Y2GaP in Cmcm
functional: r2SCAN
elastic shear modulus: 50 GPa
Young's modulus: 124 GPa

CuFeO2 in Pca21
functional: r2SCAN+U
elastic shear modulus: 19 GPa
Young's modulus: 52 GPa